{"formula": "adsorbate-free Cu(100)", "case": "surface Cu atom (bonded to 8 Cu, and to O of the adsorbate; 0.1 Å above the adsorbate-free surface's top heavy atom) beside intact adsorbed N2O, surface coverage 0.99 nm⁻²", "xc": "r²SCAN+rVV10", "remark": "at best metastable, as a reacted form is lower", "smallest bond length d(Cu–Cu) [Å]": 2.40, "upper end of the Cu–Cu bond-length range [Å]": 2.82, "copper–oxygen bond distance to the adsorbate [Å]": 1.93}